## Ga2Al2AsSb3 (R3m), -1.5% uniaxial strain along [0001]
PBEsol results
cell volume per atom: 27.0 Å^3/atom